Formula	System	Method	Remark	Result
O interstitial near the amorphous Al2O3/bixbyite In2O3(001) interface	d = 2.7 Å from interface 2 (a-Al2O3 side), Al_1In_1O_1 neighbour shell at q = +2, Al_2In_2 at q = -2	TASK	one site in one model; one charge is only metastable; the glass itself may hold the carrier; its depth differs with its charge; the same calculation in HSE06 missed its lab check	(+1/0) charge-transition level measured from the valence-band top of bixbyite In2O3 0.34 eV
Ir(CH2CHCH2)(CO)3* → Ir(CH2CCH2)(CO)3* + H* on Ir(211) precovered with 5.5 H/nm²	slab area 1.82 × 10⁻¹⁴ cm² per cell	r2SCAN+rVV10//rev-vdW-DF2	the same calculation in rev-vdW-DF2 missed its lab check on clean surfaces' barriers; an adsorbed state may be short-lived; it may split as it lands	activation barrier relative to the adsorbed reactant 0.12 eV
surface-bound AlCl4 on aluminum-terminated Ni2Al3(10-11)	-	RPBE//rev-vdW-DF2	the same calculation in rev-vdW-DF2 missed its lab check; some starts fell apart, so it may be short-lived	formation energy (reference species: Al(s), HCl(g), H2(g)) -5.54 eV
hydroxylated wurtzite ZnO(0001), with 5.6 bridging OH per nm²	ordered monolayer of the aminosilane C14H16F17NSi (O-H* + R-SiMe2(NMe2) → O-SiMe2R* + HNMe2, R = 1H,1H,2H,2H-perfluorodecyl)	BEEF-vdW on rev-vdW-DF2 geometries	this kind of calculation missed its lab check; the polar slab has an unscreened field	packing density with the lower energy per molecule (2.22 vs. 2.77) 2.77 molecules/nm²